Calculated properties

| Formula | Symmetry | Case | Method | Result |
|---|---|---|---|---|
| alpha-SnS | - | -2.25% (001) biaxial strain | DFT (r2SCAN) | longest Sn–X distance (X = first-shell neighbor) 2.655 Å; strain component in the direction normal to (001) 3.445 % |
| SnSi2 | Imma, no. 74 | P = 1 GPa | DFT (r2SCAN) | longest Sn–X distance (X = first-shell neighbor) 2.745 Å; volume change -1.351 % |